Simulation summary

Task: estimate the r2SCAN+U result for CaMoO3 in P2_1/c, #14.
Answer: Bader volume averaged over Ca sites 11.4 Å3, Bader volume averaged over Mo sites 10.4 Å3 and Bader volume averaged over O sites 12.7 Å3

Task: estimate the r2SCAN meta-GGA result for Nb4W3Mn in P4/mmm, #123.
Answer: Bader volume averaged over Nb sites 14.8 Å3, Bader volume averaged over W sites 19.3 Å3 and Bader volume averaged over Mn sites 15.0 Å3